Simulation summary

| crystal | symmetry | case | functional | result |
|---|---|---|---|---|
| TiCu3 | P63/mmc | (10-10) surface, 9.2 Å film | GGA-PBEsol | work function 4.09 eV |
| CrMg5O18Si6 | Imm2 | small pair separation | r2SCAN meta-GGA | net spin moment of the cell 8 μB; largest spin moment on one atom 3.304 μB; interaction energy of the pair (negative for attraction) 0.005 eV |